Simulation summary

When O atom adsorbed on Rh(111) at a CH2CHCH2 precoverage of 2.0 nm⁻² (lateral cell area: 1.01 nm²) is calculated with rev-vdW-DF2, the shortest bond from adsorbate O to surface Rh is 1.99 Å.
We ran r²SCAN+rVV10 on one N2 molecule in OH-containing amorphous SiO2 (OH/Si molar ratio 1/6, cell composition Si36O75H6) (static, min.-energy site, 1 cell, d(center–nearest atom) = 3.21 Å in pristine glass, min. contact d(N···O) = 3.01 Å) (remark: the glass is a bond-switching model) and found that its Bader charge of the molecule is 0.00 e, its bond length in the molecule is 1.112 Å, its largest displacement of an atom of the glass is 0.03 Å and its strain energy of the glass is 0.00 eV.
We ran HSE06 on r²SCAN+rVV10 geometries on a free-standing (010) film of 3 cation layers cut from polar orthorhombic (Pca21) HfO2 (polar axis c, bare) (remark: not checked against measurements) and found that its energy of the crystal that it was cut from relative to the bulk monoclinic (P21/c) phase is 72.4 meV per cation.
We ran rev-vdW-DF2 on SiF_ads → F_ads + Si_ads on tetragonal-phase WSi2(112), Si-terminated (remark: not checked against measurements; the surface itself rearranges) and found that its reaction energy (each species adsorbed separately) is -0.64 eV.
When interstitial Fe in 3C-SiC in F-43m (neutral charge state, spin magnetic moment 2 μ_B) is calculated with PBEsol (partly with r²SCAN force constants) + T-matrix and Boltzmann transport (remark: the same calculation in r2SCAN missed its lab check; leaves out scattering by the defect's spin or reorientation; may not be converged in the phonon mesh; from a small supercell, whose images affect the defect strongly; the force constants are rough), the threshold defect concentration (lowering the lattice thermal conductivity at 300 K by 10%) is 2.7e+18 cm⁻³ and the threshold defect concentration (lowering the lattice thermal conductivity at 300 K by 50%) is 5e+19 cm⁻³.
When the reaction MoCp2Cl* → MoCpCl* + (Cp)* on Mo(110) is calculated with harmonic transition-state theory on r²SCAN+rVV10//rev-vdW-DF2 (remark: the same calculation in rev-vdW-DF2 missed its lab check on barriers; further bonds break past the saddle), the log10 of the forward rate constant in s⁻¹ (200 °C) is 6.8, the log10 of the forward rate constant in s⁻¹ (300 °C) is 8.0, the log10 of the forward rate constant in s⁻¹ (400 °C) is 8.8 and the log10 of the backward rate constant in s⁻¹ (300 °C, per site at unit coverages) is 3.8.
When a Ga atom (bonded to 4 O; 2.78 Å from the defect) at interstitial H (charge -1; as H on metal; nearest metals Zn at 1.6 Å, Zn at 1.7 Å, Ga at 2.8 Å, Zn at 3.3 Å and Ga at 3.3 Å) in amorphous InGaZnO_x (In/Ga/Zn molar ratio 2/1/2) is calculated with HSE06 on r²SCAN geometries (remark: such values missed their lab check; a learned potential made the glass; usually not the lowest form at this charge), the quadrupole coupling C_Q of ⁷¹Ga is 11.9 MHz.
We ran r²SCAN on the junction formed by CsCl-type IrAl(110) on bcc Mo(110) (listed bottom to top, 4:2 surface-cell match, strain ≤ 2.6%, close-packed rows parallel) (remark: this method missed its lab check; an idealized interface) and found that its work of adhesion (between the lower Mo and the upper IrAl) is 4.88 J/m².
We ran r²SCAN with semicore states on an O atom (bonded to 2 In, 1 Ga and 1 Zn at 1.86 to 2.32 Å) in amorphous InGaZnO_x (In/Ga/Zn molar ratio 2/2/1) (quenched sample no. 3, free of defects) (remark: such values missed their lab check; a learned potential made the glass) and found that its quadrupole coupling C_Q of ¹⁷O is -1.62 MHz.
We ran transition-state theory on ωB97M-V//r²SCAN+rVV10 on bis(cyclopentadienyl)dimethylhafnium adsorbed on a full inhibitor layer of acetic acid (bound by AcOH + NH2* → C2H3O2* + NH3; 4.3 per nm²) on amorphous Si3N4 film surface with NH2 and NH site densities of 4.3 and 4.3 nm⁻², respectively (slab cell with a surface area of 1.16 nm²) (remark: not checked against measurements; one patch of a glass that a learned potential made; the slab has a lower form; with estimated vibrations) and found that its Arrhenius activation energy of molecular desorption (250 °C) is 0.88 eV, its log10 of the rate constant of molecular desorption in s⁻¹ (150 °C) is 7.2, its log10 of the rate constant of molecular desorption in s⁻¹ (250 °C) is 9.3 and its log10 of the rate constant of molecular desorption in s⁻¹ (350 °C) is 10.6.
We ran RPBE on silicon on Mo sites in the tetragonal MoSi2(110) / Ta-terminated WC-type TaN(0001) coincidence interface (single antisite per 0.71 nm², domain-matched 4:9 in surface cells, rotated 0.1°, residual strain of 2.8% and 2.5% in the TaN) (remark: not checked against measurements; an idealized interface, with no sites tried inside the TaN) and found that its segregation energy from a substitutional site in bulk MoSi2 (negative if bound) (most stable site) is -3.71 eV.
We ran r²SCAN-D4//ωB97X-D3(BJ) on the gas-phase dissociative electron attachment e⁻ + Ru(EtCp)(CO)2 → Ru(CO)2 + EtCp⁻ (remark: not checked against measurements) and found that its thermochemical threshold energy at 0 K is 2.45 eV.
We ran HSE06 on r²SCAN geometries on 3.0×10²¹ cm⁻³ Al-doped SiC (polytype 4H, P63mc, Si-site dopant fraction 6.25%) (r2SCAN cell dimensions of the dopant-free crystal, periodic neutral dopants, h site 4-fold coordinated by C, local point group 3m, spin-orbit effects excluded) (remark: not checked against measurements; another form is close in energy, and other methods may prefer it) and found that its Fermi level below the valence band edge (undoped host with as many holes in rigid bands) is 0.347 eV and its density of states at the Fermi level (undoped host with as many holes in rigid bands) is 1.4e+22 per eV per cm³.
We ran ωB97X-D3(BJ) on the vapor-phase ligand metathesis of TiCl4 with SiH2Cl2 giving TiHCl3 and SiHCl3 and found that its transition-state entropy at 298 K and 1 bar (relative to the separated reactants, singlet path) is -160.4 J/(mol K) and its zero-point contribution to the transition-state enthalpy (relative to the separated reactants, singlet path) is 4.5 kJ/mol.
When an O atom (bonded to 3 Ga; 3.24 Å from the defect) at interstitial H (charge +1; as a hydroxyl; nearest metals Ga at 2.4 Å, In at 2.6 Å, Ga at 2.9 Å, In at 3.0 Å and In at 3.2 Å) in amorphous In-Ga-O with In:Ga = 1:1 is calculated with LAK on r²SCAN geometries (remark: such values missed their lab check; a learned potential made the glass), the quadrupole coupling C_Q of ¹⁷O is 3.94 MHz.
We ran binary-encounter-Bethe (BEB) theory on Hartree-Fock orbitals with an ωB97M-V threshold on gaseous BCl(OMe) (name: chloro(methoxo)boron) (remark: not checked against measurements) and found that its total electron-impact ionization cross section at 10 eV is 0.199 Å², its total electron-impact ionization cross section at 12 eV is 0.411 Å², its total electron-impact ionization cross section at 15 eV is 1.10 Å², its total electron-impact ionization cross section at 20 eV is 2.88 Å², its total electron-impact ionization cross section at 30 eV is 5.73 Å² and its total electron-impact ionization cross section at 50 eV is 8.24 Å².